With PBEsol, with HSE06's band energies, we obtain for CdI2-type GeI₂ in P-3m1 (carriers: electrons) an electron mobility from full matrix elements, along the best axis of 92 cm²/(V s), an electron mobility in the basal plane, where the crystal is tetragonal, trigonal or hexagonal of 92 cm²/(V s), an electron mobility along c, where the crystal is tetragonal, trigonal or hexagonal of 36 cm²/(V s), a weighted electron mobility, the mobility times the density-of-states mass to the power 3/2 of 19 cm²/(V s), a momentum relaxation time of electrons of 13 fs and a size of the Seebeck coefficient with 10¹⁸ electrons per cm³, by that model of 370 μV/K.
With PBEsol, with HSE06's band energies, we obtain for Al₅As₃Se₃ in Cm (carriers: both) an electron mobility from full matrix elements, along the best axis of 260 cm²/(V s), a weighted electron mobility, the mobility times the density-of-states mass to the power 3/2 of 62 cm²/(V s), a momentum relaxation time of electrons of 44 fs, a size of the Seebeck coefficient with 10¹⁸ electrons per cm³, by that model of 360 μV/K, an acoustic phonons' share of the electrons' resistance, to the nearest 5% of 5 % and an electrons' density-of-states mass on HSE06's bands of 0.46 mₑ.
Calculations on ZnBeTe₂ in I-42d (carriers: electrons) with PBEsol, with HSE06's band energies yield an electron mobility from full matrix elements, along the best axis of 250 cm²/(V s), an electron mobility in the basal plane, where the crystal is tetragonal, trigonal or hexagonal of 250 cm²/(V s), an electron mobility along c, where the crystal is tetragonal, trigonal or hexagonal of 69 cm²/(V s), a weighted electron mobility, the mobility times the density-of-states mass to the power 3/2 of 110 cm²/(V s), a momentum relaxation time of electrons of 42 fs and a size of the Seebeck coefficient with 10¹⁸ electrons per cm³, by that model of 400 μV/K.